First-principles data

formula & symmetry & system & theory & result & measured \\
\hline
cubic LuZrPt$_{4}$ intermetallic & F$\bar{4}$3m, cubic & - & PET-OMat-S (machine-learned potential) & shear modulus (Hill average) 67.55 GPa; Young's modulus (Hill average) 180.6 GPa; elastic constant C11 260.6 GPa; elastic constant C12 146.6 GPa; elastic constant C44 75.65 GPa & - \\
monoclinic tantalum tungsten nitride (TaWN$_{2}$) & Cm, monoclinic & under biaxial strain of -1.6% in the (001) plane & r2SCAN & longest distance from Ta to its first shell of neighbours 2.072 Å; strain normal to the (001) plane 1.222 % & - \\
gallium nitride (GaN) & - & - & PBE & shear modulus (Hill average) 103.7 GPa; Young's modulus (Hill average) 259.0 GPa; elastic constant C11 323.4 GPa; elastic constant C12 113.8 GPa; elastic constant C13 80.24 GPa & shear modulus = 121 GPa (wurtzite, single crystal, indentation), Young's modulus = 287 GPa (wurtzite), C11 = 374 GPa (wurtzite), C12 = 145 GPa (298 K), C13 = 106 GPa (wurtzite) \\
KMgYN2 & P-4m2 & - & TPSS & volume 22.0 Å³/atom & - \\